Li18Cd11In2Sn9S39 (space group P1)
functional: r2SCAN
net spin moment: 0.00 Bohr magnetons per atom

Li2Ca2SiTe (space group P2_1/c, #14)
functional: r2SCAN
volume: 23.1 A^3/atom

Ag11V12IF72 (space group P2/m, #10)
functional: r2SCAN
theoretical density: 3.86 g cm⁻³
decomposition energy ΔEd (compound minus competing phases): 21 meV/atom
cohesive energy (E_coh): 4.11 eV/atom

MgZr2Cu2 (space group P4/mbm, #127), (201) surface
functional: r2SCAN
surface energy σ: 1.59 J m-2

ZrHgCd (space group Pnma)
functional: r2SCAN
theoretical density: 10.54 g cm⁻³
cohesive energy (E_coh): 2.57 eV/atom
density of states at the Fermi energy: 0.539 per eV per atom

Ti3PtN (space group Pm-3m, #221), (310) surface
functional: r2SCAN
surface energy σ: 2.52 J m-2

Ca2DyNbO6 (space group Pc, #7), (010) surface, against: GaAs
functional: band alignment (HSE06, as a correction to r2SCAN)
remark: 4f levels left out
HSE06 CBO vs. GaAs: 2.20 eV
HSE06 valence band offset (hole barrier) from GaAs: 1.85 eV
minimum carrier injection barrier from GaAs at the lowest-energy surface in HSE06: 1.85 eV

Nd3Cu3Sb4 (space group I-43d, #220)
functional: r2SCAN+rVV10
G: 56 GPa
Young modulus: 137 GPa

Cu2ZnHfTe4 (space group I-4, #82), (101) surface
functional: r2SCAN
surface energy σ: 0.22 J m-2

VW3C2 (space group Pc, #7)
functional: r2SCAN
volume: 12.0 A^3/atom

Hf2Pd2In (space group P4_2/mnm, #136), no spin
functional: r2SCAN
ΔEf: -0.69 eV/atom

CoZn (space group P4/mmm, #123)
functional: r2SCAN
ΔEf: 0.01 eV/atom

ordered Mg0.5Zn0.5SiP2 (space group I-4, #82)
functional: an optimally tuned hybrid (PBE-based)
tuned short-range exact-exchange mixing parameter: 24.7 %
⟨r²⟩ − ⟨r⟩² of the Wannier function used for tuning: 2.79 Å²

NaScSe2 (space group R-3m, #166), (10-17) surface
functional: r2SCAN
surface energy σ: 0.47 J m-2

TaSiTe (space group P4/nmm, #129)
functional: r2SCAN
volume: 21.7 A^3/atom

SrLa8Zr7N16 (space group P-1, #2)
functional: r2SCAN
ΔEf: -1.67 eV/atom